Calculated properties

We ran r²SCAN + spin-orbit coupling on palladinite (palladous oxide) (r2SCAN-relaxed structure) (remark: it has a gap, or nearly one, in some functional, so may be no metal) and found that its ballistic conductance per area (across the (001) plane) is 0.0860 ×10¹⁵ S/m², its ballistic conductance per area (across the (100) plane) is 0.109 ×10¹⁵ S/m², its ballistic conductance per area (across the (110) plane) is 0.109 ×10¹⁵ S/m², its ballistic conductance per area (across the (101) plane) is 0.106 ×10¹⁵ S/m² and its ballistic conductance per area (across the (111) plane) is 0.108 ×10¹⁵ S/m². We ran RPBE//rev-vdW-DF2 on the reaction SiN(CH3)2* + H* → HN(CH3)2* + Si* on Si/Ti-terminated C54-TiSi2(131) (axes a < b < c) (remark: not checked against measurements) and found that its reaction energy (each species adsorbed separately) is -0.39 eV. When the inclusion of four hexagonally stacked layers on (111) in carbon (C) (Fd-3m) (both faces combined, in a supercell with a 51 Å repeat) is calculated with TASK on r²SCAN geometries (remark: not checked against measurements; a shift away from the gap comes only from the repetition), the calculated band gap narrowing is 0.078 eV, the valence band edge relative to the perfect crystal's is 0.118 eV and the conduction band edge relative to the perfect crystal's is 0.040 eV. We ran r²SCAN on O on Se's site next to a vacancy of Se in 2H-WSe2 (P63/mmc) (2H polytype, at the measured lattice, charge 0, atom: O with 3 W at 2.05 Å, part of the defect) and found that its Bader charge of O (ground state) is -1.09 e. When the Rh(CO) + SiH$_{3}$ dissociation channel of the isolated Rh(SiH$_{3}$)(CO) molecule is calculated with r²SCAN-D4//ωB97X-D3(BJ) (remark: not checked against measurements), the bond dissociation energy at 0 K is 2.97 eV. We ran r²SCAN on an O atom (bonded to 2 In, 1 Ga and 1 Zn; 3.97 Å from the defect) at interstitial H (charge -1; as H on metal; nearest metals Ga at 1.7 Å, In at 1.9 Å, In at 3.0 Å, Ga at 3.0 Å and In at 3.2 Å) in amorphous In-Ga-Zn oxide (In:Ga:Zn = 2:1:2) (remark: not checked against measurements; a learned potential made the glass; usually not the lowest form at this charge; without the cell's charged background, about 0.2 eV higher per unit of positive charge; with the core hole its sign may differ) and found that its initial-state O 1s binding-energy shift (relative to its element's mean in the defect-free film) is 0.11 eV and its initial-state O 1s binding-energy shift (relative to the same atom without the defect) is -0.08 eV. When a Ti atom (bonded to 3 N at 2.05 to 2.10 Å, 2 O at 2.27 to 2.32 Å and 1 Zr at 3.53 Å; in the electrode's outer plane that the polarization points towards) in a stack of orthorhombic Hf0.5Zr0.5O2 between TiN(111) electrodes is calculated with PBEsol ΔSCF on r²SCAN geometries (remark: atoms' shifts narrowly missed their lab check; one small model of the interface; the stack's own moments are left out), the core-level Ti 2p3/2 binding energy (from the Fermi level, calibrated to one measured line) is 455.10 eV, the core-level Ti 2p binding-energy shift (relative to the mean line inside the electrode) is -0.46 eV, the initial-state part of the Ti 2p shift (relative to the mean line inside the electrode) is -0.43 eV and the final-state (screening) part of the Ti 2p shift (relative to the mean line inside the electrode) is -0.03 eV. We ran GGA-PBEsol on polar o-Hf$_{0.5}$Zr$_{0.5}$O$_{2}$ with 6.25% of the cations replaced by Ga and 1.56% of the O sites left vacant as compensation ((111) film, +2% biaxial strain, Hf$_{15}$Zr$_{15}$Ga$_{2}$O$_{63}$ SQS cell, single domain, axis 1 = long axis, axis 3 ∥ P (fluorite reference)) (remark: not checked against measurements) and found that its elastic constant C11 is 258 GPa, its elastic constant C22 is 339 GPa, its elastic constant C33 is 359 GPa, its elastic constant C23 is 110 GPa, its elastic constant C13 is 72 GPa and its elastic constant C12 is 86 GPa.